{"formula": "Si3O6S", "sg": "No. 1", "xc": "HSE06", "computed least direct gap [eV]": 3.45}
{"formula": "HgCd2TeSe2", "sg": "No. 9", "xc": "r2SCAN+rVV10", "density [g/cm³]": 6.46, "energy above competing phases [meV/atom]": 34, "cohesive energy [eV/atom]": 2.39}
{"formula": "AgBiOTe", "sg": "No. 129", "xc": "HSE06", "remark": "with spin-orbit coupling", "energy above competing phases [meV/atom]": 41}
{"formula": "KTaTe2", "sg": "P63/mmc", "case": "elements: metals", "xc": "r2SCAN+rVV10", "energy of the cheapest swap of two unlike atoms [eV]": 4.88}